Crystal	Space group	System	Theory	Remark	Result	experiment
calcium fluoride (CaF2)	P-62m, #189	neutral hydrogen interstitial, 27-site supercell	hybrid DFT (HSE06)	-	theoretical widest gap near the Fermi level 4.165 eV; theoretical gap between filled and empty levels 4.165 eV; net spin moment of the cell 1 μB; largest spin moment on one atom 0.315 μB	undoped CaF2 (Fm-3m): band gap 12.6 eV
Ga6AsSb5	C2	-	hybrid DFT (HSE06)	doubtful	theoretical widest gap near the Fermi level 0.815 eV; theoretical gap between filled and empty levels 0.815 eV	-
Sr7H12Br2	P-6, #174	-	DFT (LDA)	-	theoretical widest gap near the Fermi level 3.430 eV; theoretical gap between filled and empty levels 3.430 eV	-
Rb2NiS2	Immm, #71	-	TASK	-	theoretical widest gap near the Fermi level 1.086 eV; theoretical gap between filled and empty levels 1.086 eV	-
BaAs2Te2Se6	P-1, #2	-	DD-RSH-CAM	-	theoretical widest gap near the Fermi level 0.936 eV; theoretical gap between filled and empty levels 0.936 eV	-
ScTl2BiS4	P2/m, #10	lead substituting for bismuth, 1 out of 4	DFT (r2SCAN)	-	theoretical widest gap near the Fermi level 0.954 eV; theoretical gap between filled and empty levels 0.000 eV	-
WMoSe3Te	Pmm2	-	hybrid DFT (HSE06)	-	theoretical widest gap near the Fermi level 0.999 eV; theoretical gap between filled and empty levels 0.999 eV	-
C40 chromium disilicide	-	-	LAK	-	theoretical widest gap near the Fermi level 0.744 eV; theoretical gap between filled and empty levels 0.744 eV	band gap 0.35 eV (C40 hexagonal, indirect)